Computed values

TaC in P63/mmc; r2SCAN; shear modulus μ: 222 GPa; modulus of elasticity in tension: 546 GPa [experiment: TaC (B1, Fm-3m): shear modulus 220 GPa (300 K); TaC (Fm-3m): Young's modulus 560 GPa]
monoclinic K5CuO2(O2) in Cc, #9; r²SCAN+U; shear modulus μ: 15 GPa; modulus of elasticity in tension: 39 GPa
trigonal GaAl2C in P-3m1, #164; r2SCAN; shear modulus μ: 59 GPa; modulus of elasticity in tension: 151 GPa
rhombohedral SrZrN2 in R-3m, #166; r2SCAN; shear modulus μ: 117 GPa; modulus of elasticity in tension: 283 GPa
rhombohedral Sc2CuN in R-3m, #166; r2SCAN; shear modulus μ: 65 GPa; modulus of elasticity in tension: 165 GPa
orthorhombic LiGe3N4 in Imm2, #44; r²SCAN+rVV10; shear modulus μ: 72 GPa; modulus of elasticity in tension: 179 GPa
rhombohedral ZrPt3 in R-3m, #166; r²SCAN+rVV10; shear modulus μ: 107 GPa; modulus of elasticity in tension: 280 GPa
cubic CePtSn in F-43m, #216; r2SCAN; shear modulus μ: 38 GPa; modulus of elasticity in tension: 101 GPa
rhombohedral barium cerate in R-3, #148; r2SCAN; shear modulus μ: 31 GPa; modulus of elasticity in tension: 84 GPa
Au4Cd3Zn in Im-3m; r2SCAN; shear modulus μ: 18 GPa; modulus of elasticity in tension: 51 GPa
rhombohedral CsKTi4V6O24 in R-3, #148; r²SCAN+U; shear modulus μ: 40 GPa; modulus of elasticity in tension: 90 GPa
trigonal molybdenum(III) oxide in P-31c, #163; r²SCAN+U; shear modulus μ: 67 GPa; modulus of elasticity in tension: 179 GPa